Compound & Space group & Method & Computed band gap [eV] \\
\hline
potassium calcium bromide (KCa2Br5) & Immm & HSE & 4.9 \\